Calculated properties

HSE06-D3(BJ)//r²SCAN+rVV10 predicts that the reaction O-[C4H12NSi]* + MoO2Br2 → O-MoOBr2(O[C4H12NSi])* at a full inhibitor layer of bis(dimethylamino)dimethylsilane (bound by SiMe2(NMe2)2 + H* → SiC4H12N* + C2H7N; 1.8 per nm²), less one molecule per cell, on amorphous Al2O3 with 7.2 OH per nm² (1.11 nm² cell) (remark: not checked against measurements; an unconfirmed saddle; one patch of a glass that a learned potential made; other bonds change too; the slab has a lower form) has a ΔETS (vs. separated reactants) of -0.13 eV and an Ea from the adsorbed state of 1.61 eV.
r²SCAN+rVV10 predicts that the reaction HfCp(NMe2)3 → C11H22HfN3* + H* (by C-H scission; HfCp(NMe2)3 = (cyclopentadienyl)tris(dimethylamido)hafnium) at a full inhibitor layer of 1,2,4-triazole (bound by triazole → C2H2N3* + ½ H2; 5.4 per nm²), less one molecule per cell, on bare Cu(111) (1.48 nm² cell) (remark: not checked against measurements; the inhibitors move aside, over an unknown barrier) has a ΔETS (vs. separated reactants) of -0.75 eV, an Ea from the adsorbed state of 0.50 eV, a ΔETS, inhibited minus uninhibited surface, each at its best site of -0.11 eV and a reaction energy from the separated reactants to the adsorbed products of -1.47 eV.
ωB97M-V//r²SCAN+rVV10 gives the reaction [C6H6N]* + Ru(tmm)(CO)3 → [C6H6N]Ru(tmm)(CO)2* + CO (Ru(tmm)(CO)3 = tricarbonyl(trimethylenemethane)ruthenium) at a full inhibitor layer of aniline (bound by aniline + OH* → C6H6N* + H2O; 3.9 per nm²), less one molecule per cell, on amorphous Ta₂O₅ surface bearing 4.7 OH groups per nm² (1.27 nm² cell) (remark: not checked against measurements; from a constrained structure, not a true saddle; one patch of a glass that a learned potential made; the slab has a lower form) a ΔETS (vs. separated reactants) of 1.53 eV and an Ea from the adsorbed state of 2.26 eV.
optB88-vdW//r²SCAN+rVV10 predicts that the reaction Ru(tmm)(CO)3 → Ru(tmm)(CO)2* + CO* (Ru(tmm)(CO)3 = tricarbonyl(trimethylenemethane)ruthenium) at a full inhibitor layer of benzenethiol (bound by PhSH → C6H5S* + ½ H2; 2.8 per nm²), less one molecule per cell, on bare TiN(100) (1.78 nm² cell) (remark: not checked against measurements; a spectator ligand has slipped on or left its metal; an unconfirmed saddle) has a ΔETS (vs. separated reactants) of 0.28 eV and a ΔETS, inhibited minus uninhibited surface, each at its best site of 0.85 eV.
HSE06-D3(BJ)//r²SCAN+rVV10 predicts that the reaction O-H* + MoO2Cl2 → O-MoO2Cl* + HCl at a full inhibitor layer of butanethiol (bound by BuSH + OH* → C4H9S* + H2O; 4.1 per nm²), less one molecule per cell, on amorphous WO₃ with 4.1 OH/nm² (model of the native oxide on W) (1.46 nm² cell) (remark: not checked against measurements; one patch of a glass that a learned potential made) has a ΔETS (vs. separated reactants) of 0.17 eV, an Ea from the adsorbed state of 1.21 eV, a ΔETS, inhibited minus uninhibited surface, each at its best site of 0.49 eV, a reaction energy from the separated reactants to the adsorbed products of -1.15 eV and a reaction energy from the separated reactants to the separated products of -0.70 eV.
rev-vdW-DF2//r²SCAN+rVV10 predicts that the reaction HfCp(NMe2)3 → C11H22HfN3* + H* (by C-H scission; HfCp(NMe2)3 = (cyclopentadienyl)tris(dimethylamido)hafnium) at a full inhibitor layer of butylamine (bound by BuNH2 → C4H10N* + ½ H2; 2.5 per nm²), less one molecule per cell, on Ru(0001) (clean surface) (1.57 nm² cell) (remark: not checked against measurements; an unconfirmed saddle) has a ΔETS (vs. separated reactants) of -0.96 eV, an Ea from the adsorbed state of 0.74 eV and a ΔETS, inhibited minus uninhibited surface, each at its best site of 1.38 eV.
rev-vdW-DF2//r²SCAN+rVV10 gives the reaction O-[C4H12NSi]* + Hf(NMe2)4 → O-Hf(NMe2)3* + [C4H12NSi]NMe2 (Hf(NMe2)4 = tetrakis(dimethylamido)hafnium) at a full inhibitor layer of bis(dimethylamino)dimethylsilane (bound by SiMe2(NMe2)2 + H* → SiC4H12N* + C2H7N; 1.4 per nm²) on Cu₂O(100) model of the Cu native oxide, with 5.6 bridging OH sites per nm² (1.43 nm² cell) (remark: not checked against measurements; a higher saddle may lie on the way; an unconfirmed saddle; other bonds change too) a ΔETS (vs. separated reactants) of 0.98 eV and an Ea from the adsorbed state of 1.73 eV.
rev-vdW-DF2//r²SCAN+rVV10 gives the reaction AlEt3 → C6H14Al* + H* (by C-H scission; AlEt3 = triethylaluminium) at a full inhibitor layer of aniline (bound by aniline → C6H6N* + ½ H2; 2.6 per nm²) on Mo(110) (clean surface) (1.54 nm² cell) (remark: not checked against measurements) a ΔETS (vs. separated reactants) of 1.13 eV, an Ea from the adsorbed state of 2.04 eV and a ΔETS, inhibited minus uninhibited surface, each at its best site of 2.98 eV.
HSE06-D3(BJ)//r²SCAN+rVV10 predicts that the reaction O-H* + SiMe2Cl2 → O-SiMe2Cl* + HCl (SiMe2Cl2 = dichlorodimethylsilane) on amorphous SiO₂ surface bearing 4.1 OH groups per nm² (1.45 nm² cell) (remark: r2SCAN+rVV10 missed its lab check on barriers; one patch of a glass that a learned potential made; the reference surface relaxed to a lower form; the slab has a lower form) has a ΔETS (vs. separated reactants) of 0.22 eV.
RPBE//r²SCAN+rVV10 gives the reaction O-H* + SiH(NMe2)3 → O-SiH(NMe2)2* + HNMe2 (first ligand exchange) on hydroxylated monoclinic ZrO₂(-111) with 4.5 bridging OH/nm² (1.33 nm² cell) (remark: r2SCAN+rVV10 missed its lab check on barriers) a relative energy of the transition state (zero = separated reactants) of 1.37 eV, a reverse activation barrier measured from the adsorbed final state of 0.60 eV and an effective energy barrier including the desorption step (largest climb from any state to any later state) of 1.57 eV.
optB88-vdW//r²SCAN+rVV10 predicts that the reaction Hf(NMe2)4 → Hf(NMe2)3* + NMe2* (Hf(NMe2)4 = tetrakis(dimethylamido)hafnium) at a full inhibitor layer of methanesulfonic acid (bound by MeSO3H → CH3SO3* + ½ H2; 6.1 per nm²), less one molecule per cell, on W(110) (clean surface) (1.48 nm² cell) (remark: not checked against measurements; a lower path may exist; from a constrained structure, not a true saddle; the inhibitors move aside, over an unknown barrier) has a ΔETS (vs. separated reactants) of 2.55 eV and a ΔETS, inhibited minus uninhibited surface, each at its best site of 5.52 eV.
rev-vdW-DF2 on r²SCAN+rVV10 geometries predicts that the reaction P=O + H2O → P(OH)-OH of one molecule with one P=O bond in Si₃₂P₄O₇₄ supercell representing PSG with Si/P = 8 (mean over 3 typical bonds) (remark: barely checked against measurements; the glass is a bond-switching model; probably about 0.2 eV too low, to judge by coupled cluster on molecules) has an energy of the transition state with respect to the separated reactants (free molecule and glass) of 1.01 eV and an energy barrier relative to the most stable pre-reaction complex at the bond of 1.48 eV.
RPBE//r²SCAN+rVV10 gives the ligand transfer O* + NbF5 → O-NbF4* + F*, which hands F to a top Ga atom (originally bonded to 3 O) on pristine β-Ga₂O₃(010) (1.37 nm² cell) (remark: not checked against measurements; a higher saddle may lie on the way; the saddle may be that of another motion; the surface is metastable, as it has a lower form) an apparent activation barrier relative to the separated reactants of -1.47 eV and a reverse barrier of 1.23 eV.
PBE0-D3(BJ) on r²SCAN+rVV10 geometries gives the reaction Si-C + H2O → Si-OH + H-C of one molecule with one Si-C bond in a-SiCN:H with 39 at.% H (modeled as Si₃₆N₂₂C₂₈H₅₄) (lowest found in a search over such bonds) (remark: barely checked against measurements; the glass is a bond-switching model; probably about 0.2 eV too low, to judge by coupled cluster on molecules) an energy of the transition state with respect to the separated reactants (free molecule and glass) of 0.59 eV.
rev-vdW-DF2//r²SCAN+rVV10 predicts that the reaction O-H* + HfI4 → O-HfI3* + HI at a full inhibitor layer of (dimethylamino)trimethylsilane (bound by SiMe3(NMe2) + H* → SiC3H9* + C2H7N; 2.5 per nm²), less one molecule per cell, on amorphous HfO2 with 6.7 OH per nm² (1.19 nm² cell) (remark: not checked against measurements; a higher saddle may lie on the way; a lower path may exist; one patch of a glass that a learned potential made; the top may be a constrained point on the way into the layer) has a ΔETS (vs. separated reactants) of -0.37 eV and a ΔETS, inhibited minus uninhibited surface, each at its best site of 1.35 eV.
HSE06-D3(BJ)//r²SCAN+rVV10 predicts that the reaction [C6H6N]* + MoCl5 → Cl* + [C6H6N]MoCl4 at a full inhibitor layer of aniline (bound by aniline + OH* → C6H6N* + H2O; 2.7 per nm²), less one molecule per cell, on amorphous TiO₂ surface bearing 4.1 OH groups per nm² (1.46 nm² cell) (remark: not checked against measurements; from a constrained structure, not a true saddle; one patch of a glass that a learned potential made; the products lie above the transition state) has a ΔETS (vs. separated reactants) of -1.90 eV.
optB88-vdW//r²SCAN+rVV10 gives the reaction [CHO2]* + Ru(EtCp)2 → EtCp* + [CHO2]Ru(EtCp) (Ru(EtCp)2 = bis(ethylcyclopentadienyl)ruthenium) at a full inhibitor layer of HCOOH (bound by HCOOH + NH2* → CHO2* + NH3; 4.3 per nm²), less one molecule per cell, on amorphous Si₃N₄ with 4.3 NH₂ and 4.3 NH per 100 Å² of surface (1.16 nm² cell) (remark: not checked against measurements; a higher saddle may lie on the way; from a constrained structure, not a true saddle; its edge-sharing tetrahedra may be unusually reactive; one patch of a glass that a learned potential made; the slab has a lower form) a ΔETS (vs. separated reactants) of 2.89 eV.
PBE0-D3(BJ) on r²SCAN+rVV10 geometries predicts that the reaction Si-Si + NH3 → Si-NH2 + H-Si of one molecule with one Si-Si bond in SiOₓ (amorphous, x = 1.5, cell formula Si₄₄O₆₆) (at one 2.36 Å bond picked for a low product, with the attacked Si bonded to 2 O and 2 Si, and the leaving Si to 2 O and 2 Si at angles of 97°, 115° and 117° to the bond) (remark: barely checked against measurements; the glass is a bond-switching model; other bonds change too; probably about 0.2 eV too low, to judge by coupled cluster on molecules) has an energy of the transition state with respect to the separated reactants (free molecule and glass) of 2.98 eV and an energy barrier relative to the most stable pre-reaction complex at the bond of 3.66 eV.